DFT results

Q: What does optB88-vdW on rev-vdW-DF2 geometries give for an ordered monolayer of the phosphonic acid C6H6F9O3P (R-PO(OH)2 → RPO3H* + H*, R = 1H,1H,2H,2H-perfluorohexyl, H* on a surface anion) on bare rutile TiO2(110) (remark: not checked against measurements; sensitive to the slab's thickness; a small difference, which magnifies errors; at one density or more, protons moved, so the layer isn't quite the equation's product)?
A: The ΔE_rxn per additional molecule for a coverage change from 2.61 to 3.49 nm⁻² (exothermic if negative) is -1.9 eV.

Task: estimate the rev-vdW-DF2 result for an ordered monolayer of the phosphonic acid C2H7O3P (R-PO(OH)2 → RPO3H* + ½ H2, R = ethyl) on pristine Rh(111) (remark: not checked against measurements; a small difference, which magnifies errors).
Answer: ΔE_rxn per additional molecule for a coverage change from 3.22 to 4.02 nm⁻² (exothermic if negative) -1.7 eV and ΔE_rxn per additional molecule for a coverage change from 4.02 to 4.60 nm⁻² (exothermic if negative) -1.0 eV